Relaxed structures from a DFT study of Cu on Zn's site next to N on O's site in ZnO (P63mc)

They can include metastable forms and reference structures, such as a clean host or a free molecule. Learned potentials proposed many of the starting structures, and made any amorphous part.

A periodic cell (CuNO149Zn149, charge +2, net moment 2 μB), relaxed in DD-r2SCAN (23.1% exact exchange):
300
Lattice="16.1289 0 0 -8.0644 13.968 0 0 0 15.5288" pbc="T T T"
Zn -3.198 7.433 0.01
Zn 9.703 7.221 0.073
Zn -4.628 10.335 0.073
N 8.912 9.753 0.641
O 0.007 1.84 1.968
O 3.254 1.866 1.954
O 6.46 1.857 1.957
O 9.674 1.861 1.958
O 12.884 1.869 1.956
O -1.604 4.643 1.962
O 1.624 4.65 1.962
O 4.85 4.63 1.954
O 8.066 4.645 1.964
O 11.3 4.635 1.962
O 9.717 7.349 2.009
O -3.205 7.437 1.978
O 0.015 7.448 1.962
O 6.465 7.417 1.97
O 3.248 7.455 1.968
O -1.59 10.245 1.962
O -4.732 10.258 2.009
O 1.598 10.256 1.956
O 4.816 10.255 1.966
O -6.417 13.041 1.97
O -3.216 13.041 1.964
O -0.001 13.04 1.958
O 3.227 13.036 1.96
O 6.43 13.051 1.966
Zn 9.817 9.231 2.485
Zn 4.86 0.932 2.591
Zn 8.067 0.929 2.583
Zn 11.276 0.933 2.583
Zn 1.658 0.987 2.587
Zn 14.483 0.999 2.593
Zn 0.011 3.722 2.578
Zn 3.232 3.721 2.584
Zn 6.461 3.705 2.591
Zn 9.683 3.715 2.587
Zn 12.912 3.726 2.593
Zn -1.584 6.501 2.588
Zn 1.62 6.51 2.578
Zn 4.813 6.451 2.587
Zn 8.075 6.476 2.63
Zn 11.357 6.464 2.633
Zn -3.145 9.281 2.633
Zn 0.004 9.303 2.593
Zn 3.151 9.306 2.593
Zn -4.796 12.117 2.63
Zn -1.602 12.105 2.587
Zn 1.603 12.117 2.583
Zn 4.812 12.121 2.613
Zn 6.084 9.092 2.722
Zn 8.071 12.534 2.722
O 9.648 9.329 4.425
O 1.612 0.914 4.549
O 0.006 3.716 4.546
O 1.623 6.518 4.546
O 4.853 6.528 4.549
O 4.839 0.925 4.557
O 8.066 0.93 4.551
O 11.294 0.93 4.55
O 14.52 0.917 4.552
O 3.231 3.722 4.55
O 6.456 3.727 4.557
O 9.682 3.729 4.555
O 12.906 3.723 4.558
O -1.604 6.513 4.555
O 8.065 6.525 4.583
O 11.299 6.522 4.587
O -3.225 9.302 4.587
O 0.003 9.309 4.558
O 3.239 9.315 4.552
O 6.448 9.314 4.563
O -4.844 12.102 4.583
O -1.614 12.099 4.555
O 1.616 12.102 4.55
O 4.842 12.103 4.569
O 8.061 12.108 4.563
Zn 0.004 1.863 5.177
Zn 3.231 1.862 5.177
Zn 6.454 1.861 5.175
Zn 9.677 1.862 5.171
Zn 12.9 1.864 5.18
Zn 8.071 4.646 5.189
Zn 11.293 4.649 5.192
Zn -1.604 4.65 5.175
Zn 1.615 4.654 5.169
Zn 4.841 4.651 5.177
Zn -3.205 7.438 5.205
Zn 0.009 7.444 5.175
Zn 3.227 7.445 5.177
Zn 6.457 7.422 5.231
Zn 9.685 7.468 5.165
Zn -4.851 10.227 5.165
Zn -1.606 10.244 5.192
Zn 1.61 10.245 5.18
Zn 8.078 10.235 5.18
Zn 4.816 10.261 5.227
Zn -6.425 13.045 5.231
Zn -3.214 13.036 5.189
Zn 0 13.037 5.171
Zn 3.212 13.044 5.18
Zn 6.424 13.047 5.227
O 0 1.859 7.14
O 3.223 1.859 7.14
O 6.449 1.864 7.142
O 9.676 1.864 7.138
O 12.903 1.862 7.143
O -1.611 4.654 7.14
O 1.614 4.655 7.135
O 4.84 4.66 7.14
O 0.002 7.448 7.14
O 3.229 7.451 7.14
O 9.674 7.476 7.135
O -4.864 10.233 7.135
O 1.613 10.243 7.143
O 8.065 10.243 7.138
O -0.002 13.036 7.138
O 3.224 13.038 7.143
O 8.065 4.664 7.153
O 11.287 4.662 7.156
O -3.227 7.45 7.167
O 6.454 7.459 7.178
O -1.62 10.243 7.156
O 4.842 10.244 7.174
O -6.458 13.03 7.178
O -3.232 13.032 7.153
O 6.452 13.034 7.174
Zn 1.613 0.94 7.771
Zn 4.838 0.932 7.761
Zn 8.064 0.931 7.756
Zn 11.286 0.935 7.761
Zn 14.516 0.944 7.772
Zn 0.003 3.726 7.758
Zn 3.225 3.725 7.756
Zn 6.451 3.724 7.761
Zn 9.676 3.721 7.765
Zn 12.904 3.729 7.761
Zn -1.607 6.515 7.763
Zn 1.613 6.515 7.758
Zn 4.83 6.514 7.771
Zn 8.079 6.519 7.774
Zn 11.281 6.525 7.767
Zn -3.236 9.316 7.766
Zn -0.003 9.309 7.761
Zn 3.214 9.305 7.772
Zn 6.454 9.318 7.797
Zn 9.67 9.316 7.81
Zn -4.833 12.092 7.774
Zn -1.61 12.108 7.765
Zn 1.607 12.107 7.761
Zn 4.824 12.114 7.783
Zn 8.06 12.1 7.797
O 1.61 0.936 9.736
O 4.835 0.931 9.729
O 8.063 0.932 9.724
O 11.286 0.934 9.729
O 14.513 0.943 9.736
O -0.001 3.727 9.725
O 3.224 3.726 9.724
O 6.45 3.728 9.729
O 9.675 3.726 9.732
O 12.9 3.733 9.729
O -1.616 6.52 9.731
O 1.611 6.518 9.725
O 4.833 6.518 9.736
O 8.073 6.525 9.747
O 11.274 6.531 9.743
O -3.245 9.319 9.743
O -0.009 9.31 9.729
O 3.214 9.308 9.736
O -4.84 12.095 9.747
O -1.616 12.107 9.732
O 1.608 12.107 9.729
O 4.828 12.111 9.745
O 6.448 9.319 9.77
O 9.657 9.323 9.79
O 8.056 12.105 9.77
Zn 0 1.872 10.35
Zn 3.228 1.868 10.344
Zn 6.451 1.862 10.336
Zn 9.672 1.864 10.343
Zn 12.893 1.873 10.341
Zn -1.611 4.657 10.342
Zn 1.611 4.657 10.341
Zn 4.834 4.651 10.344
Zn 8.062 4.65 10.345
Zn 11.286 4.658 10.339
Zn -3.224 7.448 10.338
Zn 0 7.447 10.342
Zn 3.217 7.445 10.35
Zn 6.445 7.435 10.34
Zn -1.617 10.245 10.339
Zn 1.598 10.247 10.341
Zn 4.811 10.25 10.345
Zn -6.443 13.05 10.34
Zn -3.222 13.041 10.345
Zn -0.004 13.041 10.344
Zn 6.432 13.056 10.345
Zn 9.674 7.446 10.379
Zn -4.838 10.247 10.379
Zn 8.042 10.256 10.393
Zn 3.209 13.046 10.351
O 0 1.866 12.321
O 3.23 1.865 12.314
O 6.453 1.862 12.307
O 9.671 1.867 12.315
O 12.887 1.876 12.311
O -1.612 4.658 12.313
O 1.612 4.656 12.312
O 4.838 4.651 12.314
O 8.065 4.657 12.319
O 11.281 4.666 12.312
O -0.002 7.448 12.313
O 3.223 7.447 12.321
O 6.447 7.429 12.318
O -3.227 7.45 12.313
O -1.626 10.246 12.312
O 1.593 10.25 12.311
O 4.802 10.255 12.32
O -3.227 13.035 12.319
O -0.007 13.04 12.315
O 3.212 13.044 12.323
O -6.436 13.051 12.318
O 6.423 13.062 12.32
O 9.669 7.478 12.383
O -4.868 10.236 12.383
O 8.026 10.265 12.413
Zn 4.843 0.936 12.92
Zn 8.062 0.933 12.926
Zn 11.281 0.941 12.927
Zn 1.619 0.954 12.934
Zn 14.502 0.967 12.922
Zn 0 3.733 12.93
Zn 3.222 3.727 12.923
Zn 6.449 3.718 12.92
Zn 9.677 3.723 12.929
Zn 12.9 3.738 12.917
Zn -1.61 6.516 12.928
Zn 1.606 6.514 12.93
Zn 4.822 6.502 12.934
Zn 8.052 6.5 12.937
Zn 11.305 6.514 12.927
Zn -3.215 9.301 12.927
Zn -0.013 9.308 12.917
Zn 3.188 9.306 12.922
Zn 6.374 9.274 12.886
Zn 9.641 9.333 12.876
Zn -4.83 12.125 12.937
Zn -1.611 12.106 12.929
Zn 1.6 12.109 12.927
Zn 4.817 12.118 12.926
Zn 8.058 12.191 12.886
O 1.624 0.949 14.909
O 4.844 0.937 14.893
O 8.064 0.931 14.898
O 11.286 0.934 14.902
O 14.499 0.996 14.898
O 0.006 3.729 14.903
O 3.224 3.726 14.895
O 6.449 3.717 14.893
O 9.68 3.73 14.905
O 12.912 3.739 14.889
O -1.604 6.513 14.901
O 1.612 6.51 14.903
O 4.829 6.5 14.909
O 8.06 6.506 14.917
O 11.325 6.501 14.901
O 6.284 9.242 14.884
O -3.194 9.291 14.901
O -0.009 9.297 14.889
O 3.161 9.294 14.898
O -4.83 12.115 14.917
O -1.616 12.1 14.905
O 1.608 12.107 14.902
O 4.841 12.104 14.915
O 8.041 12.285 14.884
O 9.743 9.274 15.2
Cu 7.516 10.56 15.229
Zn 0.009 1.878 15.515
Zn 3.243 1.875 15.509
Zn 6.457 1.859 15.516
Zn 9.67 1.862 15.517
Zn 12.874 1.896 15.512
Zn 4.836 4.635 15.509
Zn 8.052 4.617 15.525
Zn 11.305 4.627 15.523
Zn -1.604 4.655 15.517
Zn 1.617 4.653 15.516
Zn 0.006 7.442 15.517
Zn 3.217 7.433 15.515
Zn 6.44 7.405 15.522
Zn -1.58 10.244 15.523
Zn 4.707 10.249 15.519
Zn 1.569 10.251 15.512
Zn -0.004 13.043 15.517
Zn 3.204 13.049 15.516
Zn -6.419 13.069 15.522
Zn -3.199 13.066 15.525
Zn 6.38 13.148 15.519

A periodic cell (CuNO149Zn149, net moment 2 μB), relaxed in DD-r2SCAN (23.1% exact exchange):
300
Lattice="16.1289 0 0 -8.0644 13.968 0 0 0 15.5288" pbc="T T T"
Zn 3.228 7.451 -0.001
O 0 1.863 1.966
O 3.222 1.862 1.967
O 6.446 1.859 1.967
O 9.673 1.86 1.966
O 12.899 1.863 1.964
O -1.612 4.657 1.966
O 1.614 4.658 1.967
O 4.838 4.657 1.968
O 8.062 4.652 1.966
O 11.289 4.653 1.964
O -3.225 7.45 1.966
O 6.453 7.448 1.965
O 9.677 7.443 1.961
O 0.002 7.45 1.967
O 3.229 7.452 1.97
O -4.84 10.242 1.964
O -1.616 10.241 1.967
O 1.612 10.243 1.968
O 4.838 10.246 1.965
O 8.067 10.245 1.965
O -6.454 13.037 1.964
O -3.234 13.033 1.968
O -0.006 13.035 1.967
O 3.221 13.037 1.966
O 6.445 13.04 1.961
Zn 1.61 0.928 2.587
Zn 4.833 0.927 2.584
Zn 8.06 0.929 2.583
Zn 11.288 0.932 2.582
Zn 14.514 0.933 2.581
Zn 0 3.725 2.583
Zn 3.225 3.724 2.584
Zn 6.449 3.721 2.583
Zn 9.676 3.723 2.582
Zn 12.903 3.725 2.582
Zn -1.613 6.519 2.583
Zn 1.615 6.52 2.584
Zn 4.841 6.519 2.586
Zn 8.065 6.515 2.582
Zn 11.291 6.516 2.581
Zn -3.23 9.311 2.587
Zn -0.002 9.313 2.584
Zn 3.227 9.315 2.586
Zn 6.453 9.314 2.575
Zn 9.677 9.305 2.584
Zn -4.847 12.101 2.589
Zn -1.62 12.104 2.584
Zn 1.608 12.106 2.583
Zn 4.836 12.109 2.582
Zn 8.058 12.11 2.583
O 6.44 9.306 4.54
O 9.694 9.28 4.545
O 8.044 12.136 4.545
O 1.61 0.931 4.559
O 4.832 0.924 4.556
O 8.058 0.928 4.554
O 11.285 0.933 4.554
O 14.509 0.944 4.551
O 0.003 3.728 4.555
O 3.227 3.724 4.556
O 6.448 3.718 4.554
O 9.676 3.72 4.554
O 12.905 3.726 4.552
O -1.609 6.52 4.555
O 1.618 6.522 4.556
O 4.844 6.518 4.559
O 8.063 6.508 4.554
O 11.298 6.507 4.551
O -3.228 9.311 4.559
O -0.001 9.314 4.556
O 3.227 9.317 4.559
O -4.853 12.098 4.562
O -1.623 12.104 4.556
O 1.604 12.107 4.554
O 4.828 12.111 4.554
Zn -0.003 1.864 5.17
Zn 3.222 1.861 5.172
Zn 6.444 1.856 5.171
Zn 9.671 1.859 5.171
Zn 12.897 1.866 5.171
Zn 8.061 4.647 5.17
Zn 11.29 4.65 5.171
Zn -1.612 4.657 5.17
Zn 1.615 4.658 5.17
Zn 4.84 4.655 5.17
Zn -3.226 7.447 5.17
Zn 9.681 7.434 5.17
Zn 0.002 7.451 5.17
Zn 3.231 7.453 5.169
Zn 6.461 7.456 5.162
Zn -4.853 10.232 5.177
Zn -1.617 10.241 5.172
Zn 1.612 10.246 5.17
Zn 4.848 10.249 5.162
Cu 8.071 10.248 5.186
Zn -6.469 13.031 5.177
Zn -3.24 13.029 5.173
Zn -0.01 13.035 5.171
Zn 3.216 13.039 5.17
Zn 6.439 13.048 5.17
N 8.127 10.279 7.028
O -0.001 1.873 7.142
O 3.22 1.862 7.144
O 6.44 1.854 7.143
O 9.667 1.857 7.143
O 12.891 1.871 7.142
O 8.058 4.644 7.142
O 11.291 4.642 7.142
O -1.609 4.658 7.143
O 1.62 4.663 7.142
O 4.842 4.661 7.143
O -3.217 7.444 7.142
O 9.697 7.398 7.142
O 0.009 7.453 7.142
O 3.24 7.458 7.143
O 6.47 7.469 7.143
O -1.617 10.24 7.144
O 1.618 10.245 7.143
O 4.864 10.251 7.143
O -3.248 13.025 7.145
O -0.014 13.033 7.143
O 3.212 13.038 7.142
O 6.416 13.08 7.142
O -4.857 10.222 7.153
O -6.48 13.032 7.153
Zn 9.655 9.257 7.743
Zn 8.005 12.114 7.743
Zn 1.605 0.93 7.759
Zn 4.828 0.92 7.759
Zn 8.056 0.927 7.76
Zn 11.284 0.934 7.758
Zn 14.509 0.961 7.765
Zn 0.007 3.733 7.759
Zn 3.228 3.725 7.758
Zn 6.447 3.714 7.761
Zn 9.676 3.72 7.758
Zn 12.908 3.728 7.762
Zn -1.602 6.52 7.759
Zn 1.624 6.525 7.758
Zn 4.849 6.52 7.755
Zn 8.072 6.502 7.759
Zn 11.312 6.498 7.765
Zn -3.23 9.306 7.759
Zn 0.001 9.315 7.758
Zn 3.231 9.32 7.755
Zn 6.432 9.302 7.787
Zn -4.866 12.09 7.757
Zn -1.628 12.102 7.759
Zn 1.601 12.108 7.761
Zn 4.827 12.121 7.759
O 1.611 0.936 9.73
O 4.834 0.928 9.731
O 8.06 0.929 9.731
O 11.288 0.933 9.731
O 14.514 0.941 9.736
O 0.004 3.731 9.731
O 3.229 3.728 9.73
O 6.45 3.722 9.731
O 9.677 3.723 9.731
O 12.906 3.727 9.733
O -1.606 6.52 9.731
O 1.621 6.524 9.729
O 4.849 6.525 9.726
O 8.066 6.515 9.73
O 11.298 6.513 9.736
O -3.223 9.309 9.731
O 0.004 9.314 9.73
O 3.236 9.318 9.726
O 6.464 9.32 9.73
O 9.68 9.299 9.723
O -4.847 12.101 9.73
O -1.618 12.104 9.731
O 1.609 12.106 9.731
O 4.836 12.11 9.73
O 8.054 12.114 9.723
Zn 0.001 1.869 10.349
Zn 3.225 1.865 10.347
Zn 6.446 1.859 10.348
Zn 9.673 1.86 10.347
Zn -1.61 4.658 10.349
Zn 1.617 4.661 10.348
Zn 4.841 4.66 10.346
Zn 8.064 4.651 10.348
Zn -3.22 7.448 10.349
Zn 9.683 7.441 10.348
Zn 0.006 7.451 10.348
Zn 3.233 7.454 10.346
Zn -4.84 10.237 10.339
Zn -1.611 10.242 10.347
Zn 1.617 10.244 10.347
Zn 8.084 10.255 10.345
Zn -6.458 13.039 10.339
Zn -3.234 13.033 10.346
Zn -0.006 13.035 10.348
Zn 3.22 13.039 10.348
Zn 6.447 13.047 10.348
Zn 12.898 1.866 10.351
Zn 11.29 4.651 10.351
Zn 6.461 7.449 10.353
Zn 4.842 10.253 10.354
O 0 1.866 12.32
O 3.225 1.864 12.318
O 6.448 1.861 12.32
O 9.674 1.861 12.319
O 12.9 1.863 12.321
O -1.611 4.657 12.32
O 1.615 4.659 12.319
O 4.839 4.659 12.318
O 8.063 4.654 12.319
O 11.289 4.654 12.321
O -3.223 7.449 12.32
O 9.678 7.447 12.319
O 0.004 7.451 12.319
O 3.23 7.452 12.316
O 6.454 7.453 12.32
O -4.839 10.241 12.312
O -1.612 10.242 12.318
O 1.616 10.243 12.318
O 4.842 10.245 12.32
O 8.068 10.246 12.314
O -6.454 13.038 12.312
O -3.229 13.035 12.317
O -0.003 13.035 12.32
O 3.223 13.037 12.319
O 6.449 13.04 12.319
Zn 1.613 0.931 12.934
Zn 4.835 0.929 12.936
Zn 8.061 0.93 12.936
Zn 11.287 0.932 12.937
Zn 14.516 0.935 12.935
Zn 0.003 3.728 12.937
Zn 3.227 3.726 12.936
Zn 6.45 3.723 12.936
Zn 9.676 3.723 12.937
Zn 12.905 3.726 12.937
Zn -1.609 6.52 12.937
Zn 1.617 6.521 12.937
Zn 4.841 6.52 12.937
Zn 8.066 6.516 12.936
Zn 11.293 6.517 12.935
Zn -3.226 9.313 12.934
Zn 0.001 9.313 12.936
Zn 3.228 9.313 12.937
Zn 6.457 9.316 12.938
Zn 9.679 9.31 12.933
Zn -4.843 12.103 12.93
Zn -1.617 12.105 12.936
Zn 1.61 12.105 12.936
Zn 4.837 12.109 12.936
Zn 8.064 12.109 12.933
O 1.612 0.931 14.905
O 4.835 0.929 14.907
O 8.061 0.93 14.907
O 11.288 0.931 14.907
O 14.515 0.934 14.906
O 0.001 3.726 14.908
O 3.226 3.725 14.907
O 6.449 3.723 14.907
O 9.676 3.723 14.907
O 12.904 3.726 14.907
O -1.611 6.52 14.908
O 1.615 6.52 14.908
O 4.839 6.519 14.908
O 8.064 6.516 14.906
O 11.292 6.517 14.906
O -3.227 9.312 14.905
O 0 9.313 14.907
O 3.226 9.313 14.908
O 6.453 9.313 14.908
O 9.677 9.311 14.904
O -4.843 12.104 14.902
O -1.617 12.105 14.907
O 1.61 12.105 14.907
O 4.836 12.107 14.906
O 8.062 12.106 14.904
Zn 0 1.863 15.524
Zn 3.223 1.862 15.525
Zn 6.448 1.86 15.524
Zn 9.674 1.861 15.524
Zn 12.901 1.863 15.523
Zn -1.612 4.657 15.524
Zn 1.614 4.657 15.525
Zn 4.838 4.657 15.526
Zn 8.063 4.654 15.524
Zn 11.289 4.655 15.523
Zn 6.453 7.45 15.523
Zn 9.678 7.448 15.521
Zn -3.225 7.45 15.524
Zn 0.001 7.45 15.525
Zn -4.84 10.243 15.523
Zn -1.615 10.242 15.525
Zn 1.613 10.243 15.526
Zn 4.839 10.245 15.523
Zn 8.067 10.245 15.524
Zn -6.453 13.037 15.523
Zn -3.232 13.034 15.525
Zn -0.004 13.035 15.524
Zn 3.223 13.037 15.524
Zn 6.45 13.039 15.521

A periodic cell (CuNO149Zn149, charge -1, net moment 1 μB), relaxed in DD-r2SCAN (23.1% exact exchange):
300
Lattice="16.1289 0 0 -8.0644 13.968 0 0 0 15.5288" pbc="T T T"
Zn -1.614 4.656 -0.001
Zn 1.613 4.656 -0.001
Zn -0.001 7.45 -0.001
O 6.452 7.446 1.942
O 9.675 7.446 1.942
O -4.837 10.247 1.942
O 4.835 10.247 1.942
O 8.064 10.243 1.935
O -6.448 13.038 1.942
O 6.447 13.038 1.942
O -0.001 1.861 1.963
O 3.225 1.862 1.965
O 6.45 1.863 1.969
O 9.677 1.863 1.969
O 12.903 1.862 1.965
O -1.613 4.656 1.969
O 1.612 4.656 1.969
O 4.838 4.656 1.965
O 8.064 4.657 1.965
O 11.289 4.656 1.965
O -0.001 7.45 1.969
O -3.228 7.451 1.963
O 3.227 7.451 1.963
O -1.614 10.243 1.965
O 1.613 10.243 1.965
O -3.228 13.036 1.965
O -0.001 13.037 1.969
O 3.226 13.036 1.964
Zn 1.611 0.922 2.584
Zn 4.836 0.929 2.586
Zn 8.064 0.931 2.587
Zn 11.292 0.929 2.586
Zn 14.516 0.922 2.584
Zn -0.001 3.721 2.586
Zn 3.227 3.724 2.586
Zn 6.452 3.728 2.586
Zn 9.676 3.728 2.586
Zn 12.901 3.724 2.586
Zn -1.617 6.521 2.586
Zn 1.616 6.521 2.586
Zn 4.846 6.524 2.584
Zn 8.064 6.527 2.583
Zn 11.282 6.524 2.584
Zn -3.235 9.316 2.584
Zn -0.001 9.314 2.586
Zn 3.234 9.316 2.584
Zn 6.452 9.313 2.571
Zn 9.675 9.313 2.571
Zn -4.847 12.101 2.583
Zn -1.617 12.105 2.586
Zn 1.615 12.105 2.586
Zn 4.846 12.101 2.583
Zn 8.064 12.104 2.571
O 1.617 0.937 4.55
O 14.511 0.937 4.55
O 4.835 6.512 4.55
O 8.064 6.519 4.549
O 11.292 6.512 4.55
O -3.219 9.313 4.55
O 3.218 9.313 4.55
O 6.408 9.288 4.513
O 9.72 9.287 4.513
O -4.839 12.106 4.549
O 4.838 12.106 4.549
O 8.064 12.155 4.513
O 4.84 0.931 4.556
O 8.064 0.931 4.557
O 11.288 0.931 4.556
O -0.001 3.725 4.555
O 3.226 3.724 4.554
O 6.452 3.724 4.556
O 9.675 3.724 4.556
O 12.901 3.724 4.554
O -1.613 6.518 4.555
O 1.612 6.518 4.555
O -0.001 9.313 4.554
O -1.613 12.108 4.556
O 1.612 12.108 4.556
Zn -0.001 1.855 5.169
Zn 3.224 1.86 5.174
Zn 6.45 1.863 5.175
Zn 9.677 1.863 5.175
Zn 12.904 1.86 5.174
Zn -1.615 4.655 5.171
Zn 1.613 4.655 5.171
Zn 4.839 4.659 5.174
Zn 8.064 4.665 5.175
Zn 11.288 4.659 5.174
Zn -3.233 7.454 5.169
Zn -0.001 7.451 5.171
Zn 3.232 7.454 5.169
Zn 6.453 7.465 5.18
Zn 9.674 7.464 5.181
Zn -4.853 10.238 5.181
Zn -1.616 10.243 5.174
Zn 1.615 10.243 5.174
Zn 4.852 10.238 5.18
Cu 8.064 10.243 5.205
Zn -6.464 13.027 5.18
Zn -3.234 13.032 5.175
Zn -0.001 13.036 5.175
Zn 3.233 13.032 5.175
Zn 6.462 13.027 5.18
O -0.001 1.877 7.141
O 3.23 1.871 7.144
O 6.451 1.862 7.146
O 9.676 1.862 7.146
O 12.898 1.871 7.144
O 4.833 4.648 7.144
O 11.295 4.648 7.144
O -1.613 4.657 7.143
O 1.611 4.657 7.143
O 8.064 4.656 7.145
O -3.214 7.442 7.141
O -0.001 7.449 7.143
O 3.213 7.443 7.141
O 6.426 7.419 7.144
O 9.702 7.419 7.144
O -4.8 10.237 7.144
O -1.604 10.243 7.144
O 1.603 10.243 7.144
O 4.799 10.237 7.144
N 8.064 10.243 7.072
O -3.226 13.037 7.145
O -0.001 13.037 7.146
O 3.225 13.037 7.145
O -6.438 13.074 7.144
O 6.437 13.074 7.144
Zn 8.064 6.541 7.746
Zn 6.503 9.342 7.708
Zn 9.625 9.342 7.709
Zn 8.064 12.046 7.708
Zn -4.858 12.095 7.746
Zn 4.857 12.095 7.746
Zn 1.61 0.941 7.761
Zn 4.834 0.929 7.757
Zn 8.064 0.931 7.76
Zn 11.293 0.929 7.757
Zn 14.518 0.941 7.761
Zn -0.001 3.729 7.761
Zn 3.223 3.726 7.763
Zn 6.451 3.729 7.757
Zn 9.676 3.729 7.757
Zn 12.904 3.726 7.763
Zn -1.61 6.516 7.761
Zn 1.609 6.516 7.761
Zn 4.828 6.515 7.761
Zn 11.299 6.515 7.761
Zn -3.219 9.305 7.761
Zn -0.001 9.31 7.763
Zn 3.218 9.305 7.761
Zn -1.618 12.104 7.757
Zn 1.616 12.104 7.757
O 1.615 0.945 9.736
O 4.84 0.933 9.732
O 8.064 0.931 9.733
O 11.287 0.933 9.732
O 14.513 0.945 9.736
O -0.001 3.729 9.734
O 3.223 3.726 9.736
O 6.45 3.722 9.732
O 9.677 3.722 9.732
O 12.904 3.726 9.736
O -1.61 6.516 9.734
O 1.608 6.516 9.734
O 4.828 6.509 9.736
O 8.064 6.512 9.726
O 11.3 6.509 9.736
O -3.213 9.308 9.736
O -0.001 9.31 9.736
O 3.212 9.308 9.736
O 6.433 9.302 9.727
O 9.695 9.302 9.728
O -4.834 12.109 9.726
O -1.611 12.107 9.732
O 1.609 12.107 9.732
O 4.833 12.109 9.726
O 8.064 12.127 9.727
Zn -0.001 1.864 10.347
Zn 3.228 1.863 10.349
Zn 6.451 1.862 10.348
Zn 9.676 1.862 10.348
Zn 12.899 1.863 10.349
Zn 4.839 4.653 10.349
Zn 8.064 4.658 10.34
Zn 11.289 4.653 10.349
Zn -3.225 7.449 10.347
Zn 3.224 7.449 10.347
Zn 6.449 7.452 10.325
Zn 9.679 7.452 10.325
Zn -4.84 10.241 10.325
Zn -1.611 10.246 10.349
Zn 1.61 10.246 10.349
Zn 4.839 10.241 10.325
Zn 8.064 10.243 10.278
Zn -6.455 13.037 10.325
Zn -3.228 13.036 10.34
Zn -0.001 13.038 10.348
Zn 3.227 13.036 10.34
Zn 6.454 13.037 10.325
Zn -1.614 4.656 10.351
Zn 1.612 4.656 10.351
Zn -0.001 7.45 10.351
O -0.001 1.867 12.32
O 3.228 1.865 12.321
O 6.452 1.862 12.321
O 9.676 1.862 12.321
O 12.899 1.865 12.321
O -1.613 4.656 12.324
O 1.612 4.656 12.324
O 4.838 4.652 12.321
O 8.064 4.651 12.314
O 11.29 4.652 12.321
O -3.223 7.448 12.32
O -0.001 7.449 12.324
O 3.222 7.448 12.32
O 6.449 7.444 12.306
O 9.679 7.443 12.307
O -4.833 10.245 12.307
O -1.61 10.245 12.321
O 1.609 10.245 12.321
O 4.832 10.245 12.306
O 8.064 10.243 12.278
O -6.448 13.042 12.306
O -3.222 13.04 12.314
O -0.001 13.038 12.321
O 3.22 13.04 12.314
O 6.447 13.042 12.306
Zn 1.612 0.929 12.927
Zn 4.839 0.93 12.936
Zn 8.064 0.931 12.938
Zn 11.289 0.93 12.936
Zn 14.515 0.929 12.927
Zn -0.001 3.725 12.94
Zn 3.225 3.725 12.939
Zn 6.452 3.725 12.936
Zn 9.675 3.725 12.936
Zn 12.902 3.725 12.939
Zn -1.614 6.519 12.94
Zn 1.612 6.519 12.94
Zn 4.84 6.519 12.927
Zn 8.064 6.519 12.918
Zn 11.288 6.519 12.928
Zn -3.228 9.313 12.928
Zn -0.001 9.312 12.939
Zn 3.227 9.313 12.927
Zn 6.456 9.315 12.899
Zn 9.672 9.315 12.899
Zn -4.84 12.105 12.918
Zn -1.614 12.107 12.936
Zn 1.613 12.107 12.936
Zn 4.839 12.105 12.918
Zn 8.064 12.1 12.899
O 1.613 0.934 14.899
O 4.839 0.931 14.908
O 8.064 0.931 14.91
O 11.289 0.931 14.908
O 14.515 0.934 14.899
O -0.001 3.726 14.911
O 3.225 3.725 14.91
O 6.451 3.724 14.908
O 9.676 3.724 14.908
O 12.902 3.725 14.91
O -1.613 6.518 14.911
O 1.612 6.518 14.911
O 4.836 6.517 14.899
O 8.064 6.515 14.89
O 11.292 6.517 14.899
O -3.224 9.311 14.899
O -0.001 9.312 14.91
O 3.223 9.311 14.899
O 6.451 9.312 14.876
O 9.677 9.312 14.876
O -4.837 12.107 14.89
O -1.613 12.107 14.908
O 1.612 12.107 14.908
O 4.835 12.107 14.89
O 8.064 12.106 14.876
Zn -0.001 1.859 15.523
Zn 3.224 1.86 15.524
Zn 6.45 1.863 15.527
Zn 9.677 1.863 15.527
Zn 12.904 1.86 15.524
Zn 4.839 4.659 15.524
Zn 8.064 4.661 15.524
Zn 11.288 4.659 15.524
Zn -3.229 7.451 15.523
Zn 3.228 7.451 15.523
Zn 6.453 7.454 15.505
Zn 9.675 7.454 15.505
Zn -4.844 10.243 15.505
Zn -1.616 10.243 15.524
Zn 1.615 10.243 15.524
Zn 4.842 10.243 15.505
Zn 8.064 10.243 15.497
Zn -6.454 13.033 15.505
Zn -3.23 13.035 15.524
Zn -0.001 13.036 15.527
Zn 3.229 13.035 15.524
Zn 6.453 13.033 15.505
